First-principles data

formula; symmetry; case; theory; remark; magnetic moment [μB/atom]
Hf3VS2Se6; Cm; 2D sheet, 2-layer stack; DFT-LDA; -; 0.1
Pt2NiCu5 intermetallic; R3m; (11-20)-oriented surface, 3.9 Å thin film; DFT (PBEsol); -; 0.2
RuCo3; P-3m1; -; r2SCAN meta-GGA; -; 1.3
MnFeCoNi intermetallic; I-4m2; (100)-oriented surface, 6.9 Å thin film; r2SCAN meta-GGA; -; 2.3
CrGe2F6; P-1; -; rVV10; -; 0.4
MnCoGe (manganese cobalt germanide); P6_3/mmc; (10-10)-oriented surface, 7.0 Å thin film; r2SCAN meta-GGA; -; 1.5
NiCuF6 (nickel copper fluoride); R-3; (11-20)-oriented surface, 4.9 Å thin film; DFT (PBEsol); -; 0.4
ZrTaCo4 intermetallic; F-43m; -; DFT-LDA; doubtful: the smearing may have much effect on the result; 0.0
manganese(II) carbonate; P2/c; (001)-oriented surface, 11.6 Å thin film; DFT (PBEsol); not the ground state; 1.0
Mn3FeNi2; P4/mmm; (110) surface, 4.0 Å film; DFT (PBEsol); -; 2.5
RuRh4Pt4 intermetallic; -; (100) slab, ca. 8 Å thick, in the ordered crystal's own setting, outermost Pt sites occupied by Co; r2SCAN meta-GGA; -; 0.8
Y3MnAl3Ge2 (yttrium manganese aluminum germanide); P-62m; (10-10)-oriented surface, 17.9 Å thin film; optB88-vdW; not the ground state; 0.2
FeCoPt; I4mm; (110) surface, 5.7 Å film; DFT (PBEsol); -; 1.7
γ-manganese dioxide; C2/m; (001)-oriented surface, 15.0 Å thin film; r2SCAN meta-GGA; not the ground state; 1.0
Fe2GeO5; Cmcm; -; DFT (PBEsol); -; 1.0
CoPt2Ni2 intermetallic; R3m; -; r2SCAN meta-GGA; -; 0.9